Computed values

gas-phase addition Mo((CH3)3CN)2(N(CH3)2)2 + SiH4 → MoH(SiH3NC(CH3)3)((CH3)3CN)(N(CH3)2)2 by transition-state theory with Eckart tunneling on r²SCAN-D4//ωB97X-D3(BJ) (remark: not checked against measurements; part of the path wasn't followed, so the barrier may be higher; may be far slower at low pressure) -> log10 of the rate constant in cm³ molecule⁻¹ s⁻¹ (100 °C, high-pressure limit) -25.9, log10 of the rate constant in cm³ molecule⁻¹ s⁻¹ (200 °C, high-pressure limit) -23.6, log10 of the rate constant in cm³ molecule⁻¹ s⁻¹ (300 °C, high-pressure limit) -22.1, log10 of the rate constant in cm³ molecule⁻¹ s⁻¹ (400 °C, high-pressure limit) -21.0
SnF₄(001), reaction Sn* + 4 F* + 3 Si(CH3)3(OCH3)(g) → Sn vacancy + SnF(OCH3)3(g) + 3 SiF(CH3)3(g) at a top Sn atom (originally bonded to 6 F), A = 1.65 nm² per surface cell by ωB97M-V//r²SCAN+rVV10 (remark: r2SCAN+rVV10 missed its lab check on which materials etch) -> overall reaction energy per atom removed 3.54 eV